{"compound": "Bi2NTi6", "space_group": "P-3m1", "system": "(0001) surface plane, thickness t = 19.2 Å", "method": "HSE", "remark": "doubtful: it includes the strain energy of another functional's geometry", "surface energy [J/m^2]": 1.61}
{"compound": "CrB-type YGe", "space_group": "Cmcm", "system": "(110) surface, 11.8 Å film", "method": "mBEEF", "remark": "doubtful: it includes the strain energy of another functional's geometry", "surface energy [J/m^2]": 1.53}
{"compound": "HgMg2Se5Zn2", "space_group": "R3m", "system": "(11-20) surface plane, thickness t = 4.1 Å", "method": "GGA-PBEsol", "surface energy [J/m^2]": 0.30}
{"compound": "V3C2", "space_group": "Cmcm", "system": "(010) surface, 18.6 Å film", "method": "PET-OMat-S (machine-learned potential)", "surface energy [J/m^2]": 3.50}
{"compound": "AuAsTe", "space_group": "Cm", "system": "(010) surface, 8.0 Å film", "method": "r²SCAN", "remark": "doubtful: it includes the strain energy of another functional's geometry", "surface energy [J/m^2]": 0.68}
{"compound": "diyttrium carbide electride", "system": "(10-11) surface plane, thickness t = 15.2 Å", "method": "PET-OMAD-S (machine-learned potential)", "surface energy [J/m^2]": 0.94}
{"compound": "CrIr", "space_group": "Pmma", "system": "(100) surface plane, thickness t = 6.3 Å", "method": "rMS-RPBEl", "remark": "doubtful: it includes the strain energy of another functional's geometry", "surface energy [J/m^2]": 2.53}
{"compound": "vanadium (V)", "space_group": "Im-3m", "system": "(111) surface plane, thickness t = 7.7 Å", "method": "r2SCAN+D3(BJ)", "surface energy [J/m^2]": 3.54, "measured": "V (bcc, Im-3m): mean surface energy = 2.5 J/m²"}
{"compound": "AsAu2PSr2", "space_group": "P-6m2", "system": "(11-20) surface plane, thickness t = 11.0 Å", "method": "HSE", "remark": "doubtful: it includes the strain energy of another functional's geometry", "surface energy [J/m^2]": 0.76}
{"compound": "Ag2CuMg", "space_group": "Fm-3m", "system": "(110) surface plane, thickness t = 11.1 Å", "method": "LDA", "remark": "doubtful: it includes the strain energy of another functional's geometry", "surface energy [J/m^2]": 1.22}
{"compound": "CaF6GaLi", "space_group": "P312", "system": "(11-20) surface plane, thickness t = 7.6 Å", "method": "r2SCAN+D3(BJ)-ATM+SOC", "surface energy [J/m^2]": 0.87}
{"compound": "BaMgAu2Zn2", "space_group": "P-3m1", "system": "(10-10) surface, 15.6 Å film", "method": "GGA-PBEsol", "surface energy [J/m^2]": 1.05}
{"compound": "TaWSi", "space_group": "Ima2", "system": "(010) surface, 9.0 Å film", "method": "GGA-PBEsol", "surface energy [J/m^2]": 3.26}
{"compound": "Sc3RhAl3Sn2", "space_group": "P-62m", "system": "(10-10) surface, 12.0 Å film", "method": "r2SCAN+D3(BJ)+SOC", "surface energy [J/m^2]": 1.37}
{"compound": "Al4CuPdY2", "space_group": "Amm2", "system": "(010) surface plane, thickness t = 6.4 Å", "method": "PET-OMAD-S (machine-learned potential)", "surface energy [J/m^2]": 1.45}
{"compound": "AgO4VZn", "space_group": "I-4", "system": "(100) surface plane, thickness t = 7.6 Å", "method": "HSE", "surface energy [J/m^2]": 0.44}
{"compound": "cadmium telluride (CdTe)", "space_group": "Pbca", "system": "(100) surface plane, thickness t = 7.8 Å", "method": "GGA-PBEsol", "surface energy [J/m^2]": 0.10}
{"compound": "Mo4NbW", "space_group": "Cmm2", "system": "(100) surface plane, thickness t = 6.3 Å", "method": "r²SCAN", "surface energy [J/m^2]": 3.51}
{"compound": "RhRu4", "space_group": "P-3m1", "system": "(0001) surface plane, thickness t = 21.3 Å", "method": "WC", "remark": "doubtful: it includes the strain energy of another functional's geometry", "surface energy [J/m^2]": 2.28}
{"compound": "GaTaO4", "space_group": "C2/m", "system": "(110) surface, 10.8 Å film", "method": "HSE", "surface energy [J/m^2]": 0.79}
{"compound": "Mg3RhAg2", "space_group": "P4/mmm", "system": "(110) surface, 11.2 Å film", "method": "GGA-PBEsol", "surface energy [J/m^2]": 1.23}
{"compound": "Ir3V", "space_group": "Pm-3m", "system": "(311) surface plane, thickness t = 5.7 Å", "method": "r²SCAN", "surface energy [J/m^2]": 3.45}
{"compound": "OSiTi3", "space_group": "Cmcm", "system": "(110) surface plane, thickness t = 11.9 Å", "method": "HSE", "remark": "doubtful: it includes the strain energy of another functional's geometry", "surface energy [J/m^2]": 2.17}
{"compound": "Mg2Y3Au2AgIn", "space_group": "Amm2", "system": "(110) surface, 3.8 Å film", "method": "r2SCAN+D3(BJ)-ATM+SOC", "remark": "doubtful: it includes the strain energy of another functional's geometry", "surface energy [J/m^2]": 1.42}
{"compound": "Mo2Ta", "space_group": "P4/mmm", "system": "(110) surface plane, thickness t = 9.0 Å", "method": "r2SCAN+SOC", "surface energy [J/m^2]": 2.98}
{"compound": "InGa3N2Sb2", "space_group": "R3m", "system": "(11-20) surface, 7.6 Å film", "method": "GGA-PBEsol", "surface energy [J/m^2]": 0.14}
{"compound": "Zr2Te", "space_group": "C2/m", "system": "(100) surface, 22.8 Å film", "method": "GGA-PBEsol", "surface energy [J/m^2]": 0.90}
{"compound": "Zn3STe2", "space_group": "Imm2", "system": "(010) surface, 12.4 Å film", "method": "GGA-PBEsol", "surface energy [J/m^2]": 0.31}
{"compound": "LiInF3", "space_group": "P-1", "system": "(010) surface, 9.5 Å film", "method": "HISS+SOC", "remark": "doubtful: it includes the strain energy of another functional's geometry", "surface energy [J/m^2]": 1.13}
{"compound": "Cs2TcF6", "space_group": "P-3m1", "system": "(11-20) surface, 6.2 Å film", "method": "PET-OMAD-S (machine-learned potential)", "surface energy [J/m^2]": 0.26}
{"compound": "FeNi4Pt3", "space_group": "Immm", "system": "(010) surface plane, thickness t = 9.4 Å", "method": "HSE", "remark": "doubtful: it includes the strain energy of another functional's geometry", "surface energy [J/m^2]": 1.88}
{"compound": "MnRhPtAl", "space_group": "F-43m", "system": "(110) surface, 8.6 Å film", "method": "WC", "remark": "doubtful: it includes the strain energy of another functional's geometry", "surface energy [J/m^2]": 1.78}